Relaxed structures from a DFT study of Y on Hf's site near the interface of amorphous HfO2 on amorphous InGaZn4O7

They can include metastable forms and reference structures, such as a clean host or a free molecule. Learned potentials proposed many of the starting structures, and made any amorphous part.

A periodic cell (Ga11Hf39In11O157YZn44, charge -1), relaxed in r2SCAN:
263
Lattice="11 0 0 0 11 0 0 0 26.5684" pbc="T T T"
O 4.388 8.614 0.162
O 10.951 7.109 0.564
O 2.949 6.476 0.678
In 1.446 2.511 0.848
O 6.779 8.959 0.912
O 9.715 9.488 0.872
Zn 7.341 7.096 1.114
Zn 0.156 10.772 1.057
O 6.175 5.539 1.327
Zn 5.907 1.782 1.422
O 1.286 4.474 1.485
Zn 2.854 8.359 1.467
O 1.855 9.954 1.516
O 5.168 10.97 1.527
In 7.991 10.502 1.59
O 10.849 1.563 2.032
Zn 4.428 6.016 1.976
Zn 3.324 0.058 2.15
Zn 10.164 7.925 2.178
O 7.798 1.431 2.327
O 2.62 1.857 2.472
Zn 5.537 9.132 2.496
O 5.405 3.226 2.583
O 8.901 4.12 2.682
Zn 6.925 4.357 2.701
Ga 9.296 2.355 2.785
O 8.424 7.254 2.783
O 4.242 7.796 2.889
Zn 1.475 5.178 3.223
O 3.456 5.413 3.614
O 7.044 9.95 3.576
Zn 0.986 1.839 3.713
In 3.735 3.208 3.732
O 0.117 6.511 3.65
O 10.258 9.181 3.904
O 3.989 10.59 4.007
In 9.043 5.714 4.121
Zn 5.791 0.242 4.367
O 1.72 3.524 4.441
O 9.961 1.881 4.524
Zn 8.212 8.705 4.466
O 7.091 4.885 4.623
Ga 3.618 7.04 4.614
O 2.192 8.358 4.566
Zn 10.144 10.943 4.73
Ga 0.405 7.964 4.758
O 5.03 2.063 5.028
O 1.268 0.298 5.083
Ga 2.74 10.036 5.163
Zn 6.368 3.364 5.472
O 8.276 7.205 5.665
O 5.052 7.382 5.715
Zn 1.051 4.702 5.91
O 10.05 4.97 5.858
Zn 9.566 3.078 6.11
Zn 6.53 6.147 6.099
O 8.889 10.383 6.1
O 2.388 6.106 6.247
O 6.013 10.849 6.367
Ga 1.184 1.367 6.628
O 0.093 7.945 6.563
O 7.772 2.426 6.722
Zn 5.364 8.992 6.74
Zn 4.681 1.303 6.764
Ga 7.691 0.506 6.932
O 0.47 3.015 6.913
O 5.346 4.506 6.864
O 3.3 9.497 6.876
In 9.465 6.595 7.323
O 2.854 1.135 7.374
Zn 10.218 9.578 7.376
Zn 3.715 5.316 7.473
Zn 1.993 7.682 7.541
O 0.071 0.339 7.68
O 7.624 5.542 7.95
O 6.347 8.359 8.335
In 6.579 3.666 8.411
O 5.229 2.028 8.492
Ga 2.667 10.476 8.456
O 7.694 0.291 8.743
Zn 0.646 3.906 8.709
O 10.69 5.59 8.713
O 9.4 8.403 8.741
O 3.489 6.923 8.823
O 1.428 9.126 8.795
O 2.609 4.165 8.862
Zn 3.315 2.377 9.207
Ga 0.23 0.952 9.423
Zn 4.637 8.377 9.456
In 6.741 6.479 9.593
O 4.185 10.267 9.588
Zn 5.721 0.58 9.661
O 2.036 0.799 9.8
O 10.652 2.623 9.772
In 7.706 9.374 9.789
O 5.346 4.911 9.992
In 10.953 8.971 10.321
Zn 8.273 1.379 10.419
O 7.376 3.147 10.389
In 3.292 5.529 10.432
O 10.091 10.91 10.364
Ga 10.279 5.936 10.45
O 6.068 8.016 10.844
O 8.43 6.143 10.862
O 4.085 2.105 11.024
O 0.545 7.122 11.045
O 6.904 0.014 11.096
Zn 5.582 3.371 11.346
In 3.285 0.006 11.535
O 8.941 8.906 11.479
Zn 8.421 4.292 11.642
Zn 10.792 2.641 11.737
O 10.419 4.563 11.691
O 1.55 9.791 11.876
O 2.294 4.606 12.046
O 3.704 6.928 12.036
Zn 2.065 7.972 12.165
Zn 9.421 10.668 12.241
O 9.084 1.639 12.284
Zn 2.754 2.667 12.425
Zn 8.264 7.441 12.521
O 4.699 9.745 12.541
Ga 5.154 7.963 12.562
O 1.054 1.744 12.825
Zn 6.345 10.81 12.943
Zn 0.606 5.453 13.03
O 5.176 4.04 13.123
O 3.759 0.928 13.447
O 6.53 7.044 13.398
O 8.179 4.14 13.564
Zn 3.487 5.078 13.61
Zn 1.037 10.879 13.7
O 6.552 1.636 13.777
O 1.37 7.14 13.757
Ga 8.272 2.307 13.859
O 9.459 6.771 13.885
O 10.174 9.993 13.878
Zn 6.475 5.11 13.978
Zn 10.736 8.144 14.307
O 7.132 9.612 14.289
O 3.02 3.229 14.365
O 10.902 4.487 14.597
Zn 4.084 10.275 14.596
Hf 4.802 2.259 14.68
O 4.522 8.215 14.705
O 2.217 9.681 14.805
Y 1.026 2.702 15.008
O 9.34 1.585 15.179
Hf 9.267 5.339 15.323
O 3.129 5.784 15.4
Hf 2.566 7.734 15.395
Hf 8.726 10.344 15.374
Hf 6.484 7.864 15.516
O 0.958 0.703 15.57
O 7.218 5.92 15.613
O 4.756 0.703 16.026
O 5.161 3.793 16.023
O 0.621 8.006 16.148
O 8.441 8.37 16.118
O 8.224 3.814 16.256
O 7.529 0.508 16.533
O 10.18 10.03 16.682
O 1.941 3.337 16.941
Hf 1.284 10.261 16.861
O 5.348 6.56 17.036
O 5.858 9.105 17.013
Hf 3.432 4.665 17.07
O 9.801 6.058 17.144
Hf 8.746 2.1 17.215
O 2.894 8.755 17.179
Hf 6.607 4.723 17.381
Hf 10.058 8.055 17.462
Hf 5.838 0.072 17.66
O 1.91 0.677 18.103
O 10.289 3.538 18.063
Hf 4.443 7.916 18.202
O 10.137 1.069 18.326
O 7.242 2.852 18.326
O 2.961 6.196 18.341
Hf 0.941 2.319 18.548
O 4.882 4.244 18.504
O 0.292 9.381 18.67
O 7.682 5.815 18.768
O 8.728 8.652 18.935
O 7.483 0.256 19.008
O 4.711 9.878 18.966
O 5.09 1.484 19.225
Hf 9.575 5.11 19.191
O 2.285 3.756 19.409
O 0.285 6.823 19.363
Hf 9.363 10.601 19.554
O 5.621 7.406 19.842
Hf 4.188 3.221 20.102
Hf 1.848 5.657 20.112
Hf 7.198 1.962 20.299
Hf 7.647 7.66 20.302
O 8.644 3.607 20.37
Hf 1.051 8.746 20.383
O 0.605 1.967 20.553
O 2.751 7.57 20.627
O 2.381 10.292 20.57
Hf 4.345 10.947 20.568
O 10.92 4.659 20.77
O 8.962 1.089 20.862
O 8.97 6.385 20.96
O 5.906 3.391 21.129
O 10.865 10.321 21.068
O 3.333 1.642 21.207
O 3.629 5.058 21.221
O 8.334 9.494 21.307
O 6.157 0.498 21.441
Hf 9.986 2.715 21.583
Hf 4.678 7.327 21.673
Hf 1.574 0.694 21.844
O 4.703 9.413 21.893
O 10.946 7.969 22.086
O 6.695 7.952 22.172
O 1.409 5.929 22.33
Hf 10.223 5.869 22.473
O 7.881 2.518 22.696
O 5.752 5.856 22.687
Hf 6.582 10.009 22.713
Hf 9.862 9.851 22.847
O 10.835 1.128 22.969
O 1.761 3.268 22.981
Hf 6.552 4.038 22.985
O 1.653 9.707 23.02
O 10.311 3.912 23.223
Hf 2.984 4.691 23.159
O 3.566 7.264 23.38
O 8.284 5.46 23.46
Hf 1.535 7.702 23.474
O 4.633 3.463 23.645
O 8.266 10.861 23.581
O 2.345 0.992 23.8
O 8.823 8.245 23.797
Hf 7.1 7.05 24.104
O 5.717 0.58 24.251
Hf 0.548 2.462 24.483
O 10.965 6.701 24.5
O 6.039 8.866 24.519
Hf 7.763 1.491 24.666
O 10.776 9.65 24.738
Hf 4.054 1.871 24.859
Zn 9.141 4.123 24.913
O 2.473 5.661 24.887
O 7.177 3.558 24.992
Hf 1.83 10.42 25.01
O 9.546 2.08 25.129
O 5.59 6.105 25.285
O 2.142 8.401 25.301
Hf 3.909 7.162 25.491
O 2.395 2.895 25.604
Hf 9.845 8.079 25.646
O 3.654 0.009 25.775
O 10.988 4.09 25.762
O 8.188 6.973 25.923
O 0.81 0.865 26.065
Hf 5.556 10.174 26.065
O 7.277 0.386 26.336
Zn 5.898 4.386 26.276
O 5.095 2.593 26.39
Hf 1.09 5.638 26.412

A periodic cell (Ga11Hf39In11O157YZn44, charge +1), relaxed in HSE06:
263
Lattice="11 0 0 0 11 0 0 0 26.5684" pbc="T T T"
O 4.376 8.617 0.13
O 10.951 7.125 0.543
O 2.941 6.481 0.646
In 1.511 2.499 0.854
O 6.767 8.968 0.911
O 9.72 9.506 0.856
Zn 0.184 10.781 1.048
Zn 7.343 7.103 1.111
O 6.17 5.549 1.33
Zn 5.91 1.785 1.432
Zn 2.857 8.372 1.446
O 1.317 4.462 1.464
O 5.161 10.974 1.528
O 1.85 9.953 1.575
In 7.989 10.501 1.567
O 10.895 1.581 2.008
Zn 4.418 6.027 1.965
Zn 3.326 0.054 2.195
Zn 10.18 7.924 2.179
O 7.839 1.419 2.288
O 2.649 1.865 2.48
Zn 5.544 9.148 2.51
O 5.426 3.217 2.608
Ga 9.326 2.35 2.749
O 8.915 4.11 2.672
Zn 6.936 4.364 2.7
O 8.445 7.23 2.777
O 4.241 7.806 2.866
Zn 1.489 5.154 3.217
O 3.469 5.416 3.614
O 7.065 9.943 3.573
Zn 1.004 1.836 3.723
In 3.758 3.208 3.743
O 0.129 6.486 3.654
O 10.275 9.148 3.914
O 4.006 10.558 4.034
In 9.069 5.682 4.113
Zn 5.802 0.219 4.398
O 1.751 3.516 4.44
Zn 8.224 8.637 4.403
O 9.981 1.862 4.487
O 7.123 4.856 4.624
Ga 3.652 7.05 4.579
O 2.205 8.324 4.603
Zn 10.153 10.924 4.707
Ga 0.416 7.927 4.769
O 5.033 2.059 5.045
O 1.288 0.282 5.101
Ga 2.747 10.008 5.18
Zn 6.384 3.348 5.485
O 8.302 7.168 5.661
O 5.074 7.369 5.69
O 10.066 4.93 5.85
Zn 1.064 4.649 5.927
Zn 9.584 3.036 6.087
Zn 6.547 6.125 6.072
O 8.929 10.418 6.114
O 2.381 6.049 6.302
O 6.035 10.839 6.39
O 0.091 7.905 6.571
Ga 1.202 1.31 6.664
O 7.789 2.402 6.746
Zn 5.386 8.97 6.732
Zn 4.689 1.293 6.776
Ga 7.709 0.494 6.946
O 0.471 2.949 6.933
O 5.388 4.491 6.894
O 3.32 9.474 6.886
In 9.489 6.528 7.305
Zn 10.195 9.537 7.341
O 2.873 1.098 7.407
Zn 3.729 5.265 7.483
Zn 2.005 7.612 7.555
O 0.162 0.235 7.742
O 7.669 5.487 7.976
O 6.373 8.311 8.332
In 6.618 3.624 8.411
O 5.265 2.001 8.516
Ga 2.69 10.418 8.467
Zn 0.657 3.843 8.73
O 10.683 5.525 8.731
O 9.403 8.366 8.736
O 7.733 0.236 8.758
O 2.627 4.107 8.901
O 3.528 6.846 8.863
O 1.507 9.029 8.858
Zn 3.344 2.32 9.218
Zn 4.661 8.32 9.418
Ga 0.292 0.872 9.471
Zn 5.802 0.502 9.595
In 6.769 6.416 9.58
O 4.249 10.222 9.568
O 2.095 0.729 9.835
O 10.734 2.539 9.847
In 7.714 9.315 9.782
O 5.39 4.86 10.027
In 10.924 8.892 10.247
Zn 8.305 1.337 10.45
O 7.401 3.089 10.4
In 3.348 5.443 10.442
O 10.168 10.839 10.437
Ga 10.274 5.862 10.46
O 6.113 7.952 10.818
O 8.433 6.073 10.884
O 4.07 2.084 11.067
O 0.499 7.089 11.063
O 6.95 10.975 11.113
Zn 5.599 3.309 11.346
O 8.93 8.841 11.474
In 3.416 10.971 11.498
Zn 8.446 4.218 11.649
O 10.443 4.503 11.715
Zn 10.81 2.567 11.807
O 1.688 9.753 11.859
O 3.736 6.881 12.039
Zn 2.08 7.891 12.047
O 2.32 4.566 12.08
O 9.109 1.582 12.348
Zn 9.345 10.583 12.251
Zn 2.755 2.602 12.489
Zn 8.254 7.369 12.506
Ga 5.187 7.945 12.478
O 4.759 9.717 12.528
O 1.038 1.68 13.01
Zn 0.635 5.437 13.025
Zn 6.362 10.815 12.97
O 5.203 3.985 13.153
O 6.49 7.052 13.437
Zn 1.039 10.735 13.44
O 3.844 0.913 13.461
O 8.207 4.096 13.582
Zn 3.514 5.018 13.618
O 1.374 7.209 13.723
O 6.626 1.609 13.874
Ga 8.348 2.268 13.939
O 9.463 6.729 13.882
O 10.2 9.993 13.911
Zn 6.493 5.091 13.992
Zn 10.706 8.111 14.323
O 7.186 9.606 14.316
O 3.006 3.18 14.427
O 10.978 4.451 14.615
Hf 4.852 2.286 14.701
Zn 4.042 10.335 14.662
O 4.476 8.348 14.754
O 2.049 9.925 14.945
Y 1.027 2.694 15.092
O 9.503 1.582 15.255
Hf 9.263 5.268 15.277
Hf 2.598 7.746 15.295
O 3.138 5.84 15.367
Hf 8.755 10.296 15.432
Hf 6.512 7.887 15.519
O 7.242 5.928 15.618
O 5.162 3.848 16.022
O 4.765 0.751 16.067
O 8.197 3.755 16.223
O 0.654 7.985 16.161
O 8.46 8.368 16.157
O 7.568 0.509 16.535
O 1.193 1.077 16.668
O 10.259 9.983 16.719
Hf 1.271 9.998 16.916
O 1.908 3.522 16.973
O 5.328 6.583 17.001
O 5.895 9.124 17.042
Hf 3.448 4.782 17.089
O 9.748 6.017 17.069
O 2.928 8.735 17.109
Hf 8.728 2.086 17.269
Hf 6.618 4.743 17.368
Hf 10.099 7.934 17.541
Hf 5.836 0.102 17.674
O 1.999 0.79 17.856
O 10.245 3.559 18.073
Hf 4.478 7.95 18.186
O 7.248 2.92 18.345
O 10.132 1.069 18.39
O 2.972 6.278 18.391
Hf 0.851 2.481 18.537
O 4.879 4.305 18.493
O 7.667 5.896 18.748
O 0.517 9.207 18.69
O 4.654 9.951 18.946
O 7.458 0.345 19.008
O 8.802 8.689 18.958
O 5.085 1.548 19.225
Hf 9.521 5.156 19.227
O 0.119 6.642 19.186
O 2.228 3.829 19.426
Hf 9.28 10.66 19.624
O 5.599 7.468 19.843
Hf 4.171 3.331 20.111
Hf 1.758 5.717 20.124
Hf 7.162 2.049 20.335
Hf 7.633 7.717 20.306
O 8.608 3.655 20.4
O 0.56 2.056 20.515
Hf 1.142 8.959 20.546
O 2.359 10.537 20.507
Hf 4.368 0.047 20.573
O 2.669 7.617 20.706
O 10.861 4.696 20.813
O 8.906 1.156 20.9
O 8.919 6.425 20.975
O 5.877 3.471 21.141
O 10.808 10.421 21.062
O 3.361 1.763 21.195
O 3.567 5.084 21.239
O 8.291 9.549 21.294
O 6.145 0.566 21.458
Hf 9.942 2.776 21.621
Hf 4.665 7.37 21.692
Hf 1.582 0.904 21.868
O 4.685 9.473 21.862
O 10.933 7.994 22.054
O 6.673 8.007 22.169
O 1.362 5.923 22.336
Hf 10.163 5.917 22.511
O 7.838 2.579 22.705
O 5.748 5.913 22.67
Hf 6.553 10.055 22.727
O 1.682 3.182 22.921
O 1.629 9.71 22.896
Hf 9.85 9.885 22.858
O 10.828 1.185 22.986
Hf 6.509 4.095 23.016
Hf 2.883 4.646 23.149
O 10.266 3.96 23.256
O 3.553 7.296 23.375
O 8.246 5.5 23.477
Hf 1.518 7.705 23.456
O 8.253 10.899 23.573
O 4.578 3.509 23.65
O 2.441 0.969 23.754
O 8.819 8.284 23.784
Hf 7.084 7.104 24.111
O 5.704 0.622 24.249
Hf 0.469 2.501 24.538
O 10.938 6.738 24.474
O 6.035 8.917 24.505
Hf 7.727 1.515 24.674
O 10.8 9.666 24.698
O 2.423 5.684 24.848
Hf 4.058 1.889 24.872
Zn 9.088 4.168 24.944
Hf 1.843 10.448 24.938
O 7.144 3.579 25.002
O 9.506 2.107 25.157
O 5.584 6.136 25.269
O 2.148 8.444 25.25
Hf 3.886 7.167 25.472
O 2.351 2.927 25.562
Hf 9.845 8.113 25.646
O 3.637 0.035 25.781
O 10.937 4.133 25.767
O 8.189 7.017 25.91
O 0.826 0.872 26.025
Hf 5.533 10.188 26.087
O 7.258 0.394 26.324
Zn 5.877 4.412 26.291
O 5.068 2.618 26.407
Hf 1.081 5.639 26.419

A periodic cell (Ga11Hf39In11O157YZn44, charge -1), relaxed in HSE06:
263
Lattice="11 0 0 0 11 0 0 0 26.5684" pbc="T T T"
O 4.379 8.608 0.127
O 2.934 6.471 0.644
O 10.946 7.099 0.56
In 1.464 2.509 0.82
O 6.768 8.953 0.897
O 9.702 9.486 0.901
Zn 0.145 10.779 1.04
Zn 7.328 7.084 1.098
O 6.154 5.531 1.327
Zn 5.905 1.768 1.381
O 1.282 4.465 1.443
Zn 2.834 8.363 1.406
O 1.837 9.954 1.525
O 5.148 10.959 1.512
In 7.971 10.495 1.562
Zn 4.406 6.033 1.949
O 10.865 1.578 2.016
Zn 3.309 0.06 2.147
Zn 10.164 7.914 2.176
O 7.819 1.407 2.311
O 2.622 1.87 2.45
Zn 5.521 9.141 2.467
O 5.424 3.184 2.592
O 8.896 4.104 2.681
Zn 6.916 4.351 2.692
Ga 9.303 2.344 2.758
O 8.427 7.223 2.777
O 4.218 7.808 2.861
Zn 1.479 5.163 3.182
O 3.458 5.414 3.601
O 7.033 9.934 3.563
Zn 0.991 1.843 3.7
In 3.743 3.203 3.706
O 0.119 6.487 3.661
O 10.257 9.154 3.918
O 3.971 10.592 4.012
In 9.048 5.686 4.111
Zn 5.776 0.224 4.37
O 1.736 3.524 4.42
Zn 8.204 8.644 4.389
O 9.965 1.873 4.498
O 7.097 4.872 4.614
Ga 3.63 7.052 4.574
O 2.187 8.342 4.589
Zn 10.139 10.933 4.707
Ga 0.402 7.937 4.767
O 5.012 2.076 5.032
O 1.265 0.296 5.086
Ga 2.728 10.027 5.163
Zn 6.361 3.363 5.476
O 8.286 7.184 5.654
O 5.053 7.385 5.686
O 10.049 4.952 5.847
Zn 1.053 4.677 5.896
Zn 9.571 3.057 6.087
Zn 6.531 6.144 6.069
O 8.907 10.428 6.106
O 2.374 6.081 6.27
O 6.014 10.855 6.369
Ga 1.187 1.341 6.639
O 0.083 7.93 6.569
O 7.77 2.425 6.726
Zn 5.359 8.985 6.738
Zn 4.676 1.311 6.763
Ga 7.687 0.514 6.927
O 0.47 2.987 6.914
O 5.364 4.514 6.876
O 3.296 9.491 6.872
In 9.47 6.564 7.304
Zn 10.19 9.571 7.347
O 2.857 1.117 7.376
Zn 3.715 5.307 7.474
Zn 2.002 7.662 7.543
O 0.123 0.294 7.716
O 7.642 5.53 7.96
O 6.347 8.348 8.335
In 6.584 3.668 8.408
O 5.243 2.03 8.5
Ga 2.679 10.458 8.459
O 7.71 0.272 8.735
Zn 0.654 3.888 8.709
O 10.671 5.561 8.716
O 9.385 8.398 8.724
O 3.507 6.901 8.839
O 1.469 9.092 8.832
O 2.621 4.15 8.881
Zn 3.334 2.364 9.216
Ga 0.279 0.923 9.45
Zn 4.651 8.358 9.467
Zn 5.775 0.537 9.597
In 6.762 6.461 9.583
O 4.224 10.261 9.557
O 2.083 0.784 9.808
O 10.731 2.594 9.822
In 7.698 9.354 9.785
O 5.367 4.906 9.983
In 10.909 8.94 10.255
Zn 8.281 1.389 10.414
O 7.387 3.151 10.376
In 3.328 5.502 10.431
O 10.146 10.883 10.39
Ga 10.278 5.91 10.451
O 6.12 7.99 10.833
O 8.436 6.126 10.864
O 0.517 7.135 11.023
O 6.946 0.015 11.085
O 4.069 2.13 11.059
Zn 5.596 3.373 11.347
In 3.382 0.032 11.517
O 8.932 8.886 11.46
Zn 8.437 4.286 11.651
O 10.441 4.563 11.71
Zn 10.81 2.632 11.791
O 1.658 9.829 11.868
O 3.738 6.962 11.974
Zn 2.09 7.973 12.04
O 2.308 4.645 12.063
Zn 9.366 10.649 12.224
O 9.094 1.65 12.268
Zn 2.752 2.688 12.462
Zn 8.25 7.422 12.517
Ga 5.169 7.999 12.53
O 4.763 9.77 12.454
Zn 6.352 10.829 12.946
O 1.05 1.746 12.963
Zn 0.596 5.54 13.049
O 5.201 4.086 13.107
O 6.492 7.087 13.442
O 3.802 0.929 13.475
Zn 1.055 10.814 13.515
O 8.191 4.149 13.57
Zn 3.514 5.117 13.609
O 1.391 7.297 13.69
O 6.561 1.661 13.752
Ga 8.28 2.317 13.842
O 9.484 6.773 13.859
O 10.213 10.046 13.85
Zn 6.49 5.114 14.048
Zn 10.712 8.182 14.316
O 7.198 9.653 14.286
O 3.063 3.258 14.365
O 10.962 4.537 14.626
Hf 4.847 2.315 14.678
O 4.472 8.413 14.707
Zn 4.048 10.387 14.723
O 2.058 10.041 15.032
O 9.318 1.553 15.14
Y 1.077 2.784 15.066
Hf 9.3 5.377 15.351
O 3.145 5.941 15.35
Hf 2.531 7.862 15.359
Hf 8.776 10.372 15.399
Hf 6.521 7.924 15.514
O 7.274 5.974 15.639
O 5.245 3.899 15.948
O 4.808 0.806 16.061
O 0.62 7.863 16.102
O 8.473 8.398 16.129
O 8.282 3.834 16.241
O 0.713 1.291 16.472
O 7.621 0.48 16.626
O 10.311 10.005 16.601
O 2.073 3.514 16.929
Hf 3.534 4.838 17.04
O 5.333 6.586 16.99
O 5.882 9.142 17.004
Hf 1.329 10.429 17.051
Hf 8.864 2.119 17.208
O 9.8 6.07 17.18
O 2.898 8.802 17.162
Hf 6.666 4.705 17.382
Hf 10.136 8.069 17.467
Hf 5.882 0.112 17.701
O 10.315 3.527 18.067
Hf 4.47 7.965 18.17
O 7.301 2.819 18.288
O 2.167 0.644 18.379
O 10.073 1.017 18.434
Hf 1.032 2.284 18.389
O 3.015 6.264 18.387
O 4.921 4.245 18.461
O 0.398 9.37 18.641
O 7.68 5.817 18.772
O 4.72 9.904 18.95
O 8.787 8.645 18.951
O 7.411 0.211 19.112
O 5.117 1.509 19.234
Hf 9.58 5.104 19.191
O 2.278 3.762 19.403
O 0.302 6.84 19.358
Hf 9.294 10.608 19.631
O 5.615 7.43 19.827
Hf 4.171 3.226 20.063
Hf 1.842 5.646 20.12
Hf 7.178 1.976 20.328
Hf 7.651 7.656 20.287
O 8.65 3.6 20.36
Hf 1.045 8.737 20.412
O 0.604 1.96 20.486
Hf 4.333 10.96 20.56
O 2.704 7.551 20.723
O 2.395 10.251 20.673
O 10.918 4.675 20.754
O 8.921 1.097 20.928
O 8.963 6.373 20.945
O 5.886 3.421 21.107
O 10.841 10.3 21.063
O 3.336 1.657 21.186
O 3.605 5.032 21.227
O 8.316 9.486 21.328
O 6.116 0.516 21.47
Hf 10.03 2.705 21.525
Hf 4.675 7.331 21.67
Hf 1.562 0.732 21.806
O 4.725 9.405 21.864
O 10.934 7.93 22.083
O 6.702 7.931 22.158
O 1.39 5.883 22.341
Hf 10.201 5.856 22.465
O 7.793 2.505 22.7
O 5.729 5.866 22.697
Hf 6.592 9.996 22.688
O 10.83 1.129 22.947
O 1.718 3.205 22.933
Hf 9.89 9.837 22.878
Hf 6.509 4.039 22.982
O 1.517 9.686 23.041
Hf 2.934 4.631 23.141
O 10.284 3.894 23.186
O 3.574 7.304 23.382
O 8.269 5.458 23.451
Hf 1.54 7.668 23.456
O 4.601 3.448 23.633
O 8.267 10.843 23.584
O 2.357 0.95 23.771
O 8.837 8.231 23.798
Hf 7.098 7.051 24.097
O 5.703 0.579 24.264
Hf 0.506 2.454 24.47
O 10.967 6.702 24.502
O 6.055 8.874 24.497
Hf 7.738 1.487 24.63
Hf 4.033 1.846 24.844
O 2.463 5.664 24.847
O 10.726 9.688 24.802
Zn 9.111 4.114 24.884
O 7.15 3.555 24.987
Hf 1.8 10.411 24.99
O 9.519 2.082 25.11
O 5.589 6.115 25.285
O 2.12 8.394 25.284
Hf 3.902 7.155 25.463
O 2.365 2.9 25.555
Hf 9.84 8.072 25.649
O 10.965 4.099 25.723
O 3.633 -0.001 25.764
O 8.185 6.972 25.918
Hf 5.543 10.174 26.044
O 0.806 0.877 26.052
O 7.246 0.402 26.334
Zn 5.873 4.382 26.263
O 5.044 2.6 26.383
Hf 1.074 5.635 26.371
